compound & space group & system & method & remark & result & expt. \\
\hline
monoclinic In$_{2}$O$_{3}$ (indium(III) oxide) & C2/m & (100) surface plane, slab thickness = 19.3 Å & PBE0+D3(BJ) & - & calculated band gap 3.0 eV & bulk In2O3 (bixbyite): band gap 2.7 eV (approximate, at zone centre, ARPES) \\
ordered FeS$_{0.5}$Te$_{0.25}$Se$_{0.25}$ & - & two-dimensional structure & DFT (LDA) & doubtful: the cell and its end members may not have kept one structure & energy of mixing from Fe2SSe and Fe2STe as such sheets -2.707 meV/atom & - \\
CdHfO3 & R32 & neutral O vacancy (2-fold site), 30-atom cell & DFT-PBE & - & mean outward shift of the defect site's first shell of neighbours 0.277 Å; largest shift of a host atom 0.617 Å & - \\
monoclinic ordered ThSe$_{0.5}$S$_{2.5}$ & Pm & two-dimensional structure, 1L & r2SCAN+D3(BJ) & doubtful & electron affinity 4.4 eV & - \\
Al3InSb4 & P-43m & - & MACE-MPA-0 (machine-learned potential) & - & volume 31 Å³/atom & - \\
monoclinic ordered Si$_{0.5}$Ge$_{2.5}$N$_{4}$ & Pm & - & DFT-PBEsol & - & lattice constant a 8.008 Å; lattice constant b 3.067 Å; lattice constant c 8.023 Å & - \\
SrS (strontium sulfide) & - & (001) thin film, thickness ~9 Å, Ba replacing the outermost Sr atoms & DFT-HSE06 & - & calculated smallest direct gap 2.862 eV & - \\
In3Al2GaP3As3 & Cm & (010) surface, 18.4 Å film & DFT (LDA) & - & electron affinity 4.3 eV & - \\
ScVTe10 & Amm2 & sheet, 2 layers & DFT (LDA) & doubtful & density of states within about 0.2 eV of the Fermi level 0.404 states/eV per atom; spin polarisation near the Fermi level 43.15 % & - \\
Ge2N2O & Cc & - & SevenNet-0 (machine-learned potential) & - & formation energy -0.6 eV/atom & - \\
orthorhombic ordered Hf$_{0.5}$Ti$_{0.5}$GeSi & F222 & Mn-on-Ti substitution, 1/6 substitution & DFT-r2SCAN & - & substitution energy 1.8 eV & - \\
orthorhombic NbTa$_{2}$N$_{3}$ & Amm2 & O-on-N substitution (next to 4 Nb and 2 Ta), 1/15 substitution & DFT-PBEsol & - & lattice constant a 2.871 Å; lattice constant b 2.929 Å; lattice constant c 15.21 Å; mean distance from the doped site to its 6 nearest neighbours 2.236 Å; change in volume per atom 0.083 % & - \\
δ2-molybdenum mononitride & - & (10$\bar{1}$0) surface plane, slab thickness = 5.0 Å & DFT-PBE & - & density of states within about 0.2 eV of the Fermi level 0.565 states/eV per atom & - \\
chalcopyrite cadmium germanium phosphide & - & (110) surface plane, slab thickness = 6.1 Å & DFT-r2SCAN & - & ionization energy 5.6 eV & - \\
Ga4AlSb5 & Imm2 & (100) surface, 8.7 Å film & DFT-PBEsol & - & electron affinity 4.0 eV & - \\
trigonal Nb$_{3}$NaK$_{2}$O$_{9}$ & P3m1 & neutral O-site vacancy (site 3 of 3), 30 atoms per supercell, pure elements as reference & MACE-MPA-0+D3(BJ) (machine-learned potential) & - & formation energy 4.6 eV & - \\
trigonal WZrS$_{2}$Se$_{2}$ & P3m1 & Cl-on-S substitution (next to 3 Zr), dopant: Cl, 25% & PBE+D3(BJ) & - & lattice constant a 3.374 Å; lattice constant c 12.48 Å; mean distance from the doped site to its 3 nearest neighbours 2.611 Å; change in volume per atom -0.114 % & - \\
rock-salt NaCl & Fm-3m & (110) surface, 5.9 Å film & DFT-PBEsol & - & ionization energy 6.1 eV & NaCl (Fm-3m): ionisation energy 8.54 eV (photoelectric threshold) \\
rhombohedral Sc$_{3}$YO$_{6}$ & R3 & - & DFT-PBEsol & - & volume 13 Å³/atom & - \\
rock-salt ZrN & Fm-3m & - & DFT-PBEsol & doubtful: it includes the strain energy of another functional's geometry & formation energy -2.2 eV/atom & formation enthalpy -365.5 kJ/mol, or -1.894 eV/atom (298 K) \\
cubic ordered InSb$_{0.75}$As$_{0.25}$ & P$\bar{4}$3m & - & revPBE+D3(BJ) & - & calculated band gap 0.0 eV & - \\
MnP-type zirconium monotelluride & Pnma & (100) surface plane, slab thickness = 3.7 Å & DFT-PBE & - & density of states within about 0.2 eV of the Fermi level 1.784 states/eV per atom & - \\
SrAlGa3 & I-4m2 & - & DFT-PBE & doubtful & energy of mixing from SrAl4 and SrGa4 in the I4/mmm structure -7.862 meV/atom & - \\
monoclinic WTaS$_{4}$ & Cm & two-dimensional structure, 1L & r2SCAN+D3(BJ)-ATM & - & work function 6.0 eV & - \\
CsRbO2 & Imm2 & (100) surface, 4.2 Å film & HSE06@PBE & - & calculated smallest direct gap 2.418 eV & - \\
monoclinic Al$_{2}$CuTi$_{3}$ & P2/m & (001) surface plane, slab thickness = 6.8 Å & DFT-PBEsol & - & work function 4.2 eV & - \\
Li2AlBS4 & I-4 & - & DFT-r2SCAN & - & calculated band gap 3.5 eV & - \\
ordered ZrSnS$_{2}$Te$_{0.5}$Se$_{1.5}$ & - & two-dimensional structure & DFT-PBE & - & density of states within about 0.4 eV of the Fermi level 0.212 states/eV per atom & - \\
SiO2 & Cc & (010) surface, 4.4 Å film & non-SCC DFTB (tight binding) & - & surface energy 0.7 J/m2 & SiO2 (amorphous): mean surface energy 0.259 J/m² (296 K, heat of solution) \\
hexagonal Mo$_{3}$TaS$_{8}$ & P$\bar{6}$m2 & N-on-S substitution (site 4 of 4), dopant: N, 12.5% & rev-vdW-DF2 & - & density of states within about 0.4 eV of the Fermi level 0.078 states/eV per atom & - \\
orthorhombic PdPtW & Imm2 & -1.2% biaxial strain in the (001) plane, indexed on the ordered cell & DFT-PBEsol & - & density of states within about 0.4 eV of the Fermi level 0.518 states/eV per atom & - \\
cubic LiPtSc$_{2}$ & Fm$\bar{3}$m & (110) surface plane, slab thickness = 7.0 Å & DFT-PBE & - & surface energy 1.2 J/m2 & - \\